Simulation summary

rVV10 gives Ga2TeS4 in C2/m, no. 12 a lowest ω_opt(Γ) (< 0 if imaginary) of 45.68 cm^-1. r2SCAN predicts that MoV3C4 in Pmm2, no. 25 has a lowest ω_opt(Γ) (< 0 if imaginary) of 122.9 cm^-1.